Q: What does PBEsol+DMFT give for V2Mn3Al (P4/mmm)?
A: The largest lasting moment of a d shell in the paramagnet is 0.561 μB and the largest instantaneous moment of a d shell is 1.984 μB.

Task: estimate the PET-OMAD-S (machine-learned potential) result for Ag2SbAsSe2 (Pmn21).
Answer: highest zone-centre vibration of the computed cell 248.0 cm⁻¹ and energy of mixing from AgSbSe and AgAsSe in the Pnma structure -3.678 meV/atom

Q: What does optB88-vdW give for the Sb_Ti defect in W2TiMoTe8 (Pmm2) (site fraction 1/4)?
A: The density of states within about 0.4 eV of the Fermi level is 0.369 states/eV per atom.

Q: What does r²SCAN give for the Nb3W2Mo4(10-10) surface (P-3m1) (7.8 Å thick layer)?
A: The surface energy is 3.3 J/m².

Task: estimate the r²SCAN result for the H_i^{0} defect in NaYO2 (sodium yttrium oxide) (C2/c) (32-atom supercell).
Answer: net spin moment of the cell 1 μB and largest spin moment on one atom 0.132 μB

Q: What does r2SCAN+D3(BJ) give for the Rh_Ir defect in BaIrSnGe (P4/nmm) (site fraction 1/8)?
A: The density of states within about 0.4 eV of the Fermi level is 0.381 states/eV per atom.

Task: estimate the optB88-vdW result for the In_Sc^{0} defect (next to 2 In and 10 Sc) in Sc7In (Fm-3m) (32-atom supercell).
Answer: density of states within about 0.4 eV of the Fermi level 1.595 states/eV per atom

Task: estimate the BEEF-vdW result for HfAl3 (hafnium trialuminide) (Fmmm) (remark: doubtful).
Answer: extinction coefficient at 589 nm 2.972

Q: What does PET-OMat-S (machine-learned potential) give for the Y3NiIn5(10-10) surface (P-62m) (19.1 Å thick layer)?
A: The surface energy is 0.8 J/m².

Q: What does r²SCAN give for a (10-10) film of Y3Ni2CuAl3 (about 12 Å thick (on the ordered crystal's own axes), with Sc for the outermost Y)?
A: The work function is 3.4 eV.

Task: estimate the PBEsol result for PbCdSn2SeS3 (Cm).
Answer: elastic Debye temperature 229.3 K

Q: What does PET-OMAD-S (machine-learned potential) give for the v_Sn^{0} defect in SnMoTe4 (P-6m2) (24-atom cell, chemical potentials of the pure elements) (remark: doubtful: it includes the strain energy of another functional's geometry)?
A: The formation energy is 0.2 eV.